Computed values

KCuNiF6 (F-43m); hybrid DFT (HSE06); E$_f$ -2.17 eV/atom
BaYCuTe$_3$ (Cmcm); r2SCAN+rVV10; E$_f$ -1.48 eV/atom
AuO (P2$_1$/c), no spin; r2SCAN+rVV10; E$_f$ -0.12 eV/atom
Fe$_3$MoO$_6$ (Ia$\bar{3}$); r2SCAN+U; E$_f$ -1.64 eV/atom